Simulation summary

When YScInAlO6 [R3] is calculated with GGA-PBE, the mixing energy relative to Sc$_2$InAlO$_6$ and Y$_2$InAlO$_6$ in the R3 structure is 16.94 meV atom⁻¹.